First-principles data

Ta2ON2 (Pca21) was studied in r²SCAN, where its calculated density equals 11.86 g cm⁻³, its E_compound − E_competing phases equals 43 meV atom⁻¹ and its cohesive energy Ec equals 7.47 eV per atom.